Computed values

DFT (LDA) predicts that AlCu2Ti in P4/mmm (remark: doubtful: it includes the strain energy of another functional's geometry) has an E_f of -0.20 eV per atom.
DFT-PBEsol gives As2Sb2TiZr3 in P-3m1 (P3m1 ordering, 5% unlike pairs) (remark: doubtful: a label or description may not fit the structure that was computed) an E_f of -0.98 eV per atom.
DFT (r2SCAN) predicts that AuCuF2Pb2S2 in P-4m2 has an E_f of -1.09 eV per atom.
AM05 predicts that Li2PbS2Se2Sn in P-42_1m (remark: doubtful: it includes the strain energy of another functional's geometry) has an E_f of -0.75 eV per atom.
hybrid DFT (HSE06) predicts that Zr3Pd4Si4 in Immm has an E_f of -1.05 eV per atom.
SevenNet-l3i5 (machine-learned potential) predicts that Ge2LaNi2Ti in P-3m1 has an E_f of -0.79 eV per atom.
DFT (r2SCAN) gives BaCdF8H4 in F222 an E_f of -2.41 eV per atom.
DFT-PBEsol gives MgAg2TeSe4 in Imma (Imma order with 46% unlike pairs) an E_f of -0.32 eV per atom.